First-principles data

Q: What does r²SCAN give for a (110) slab of orthorhombic LaSi<sub>2</sub>P<sub>6</sub> in Cmc2<sub>1</sub>, #36 (2 P termination above LaSiP, from the bulk band edges)?
A: The VBM depth below vacuum is 5.25 eV.

Q: What does r2SCAN+rVV10 with HSE06 band edges give for Te on Se's site in Cd2TeSe in P-4m2 (in the growth that favours it most)?
A: The ΔE<sub>f</sub>(q = 0) with the Fermi energy at the VBM is -0.01 eV.

Task: estimate the r2SCAN+rVV10 result for tetragonal Pb<sub>9</sub>TiO<sub>11</sub> in P4, #75.
Answer: lattice strain on going from bulk to free-standing monolayer -1.6 %, bulk layer spacing d 4.74 Å and d<sub>min</sub> (interlayer, atom to atom) 3.00 Å

Task: estimate the r²SCAN result for a (0001) slab of hexagonal ZrNiGa in P-62m, #189 (Ni<sub>2</sub>Ga<sub>3</sub> termination above Zr<sub>3</sub>Ni and, on the other side, Zr<sub>3</sub>Ni termination above Ni<sub>2</sub>Ga<sub>3</sub>).
Answer: average surface formation energy 2.14 J/m² and isotropic part of the mean tensile surface stress 1.9 N/m

Task: estimate the HSE result for the point defect Al<sub>Zr</sub> in tetragonal Ba<sub>2</sub>ZrS<sub>4</sub> in I4/mmm, #139 (remark: further charges may be stable; The perfect crystal gains by a distortion that a defect or a carrier set off in another calculation, so it is probably unstable at 0 K, and these numbers are for the undistorted form).
Answer: (2+/0) transition level above the valence band 0.11 eV, (2+/0) transition level below the conduction band 1.25 eV, (0/-) acceptor level above the valence band 0.38 eV and (0/-) acceptor level below the conduction band 0.98 eV

Task: estimate the r2SCAN with HSE06 band edges result for Be on B's site in Ca5(BO3)3F in Cm (site 4b at 0.42 0.3 0.05).
Answer: emission bandwidth at 300 K for electron capture by a center of charge 0 0.89 eV

Q: What does r²SCAN give for the (001) surface of Ca2Zn3Si in Fmmm (ending in half a plane of Ca over ZnSi)?
A: The outward displacement of the outermost Ca atoms relative to the slab centre is 0.16 Å.

Task: estimate the r2SCAN+rVV10 with HSE06 band edges result for vanadium substituting for Ge in orthorhombic GeSe<sub>2</sub> (germanium diselenide) in Fdd2, #43 (site multiplicity 16, Wyckoff letter b, coordinates 0.12, 0.14, -0.02).
Answer: (+/0) donor level above the valence band 0.56 eV, (+/0) donor level below the conduction band 1.92 eV, (0/-) acceptor level above the valence band 1.60 eV and (0/-) acceptor level below the conduction band 0.88 eV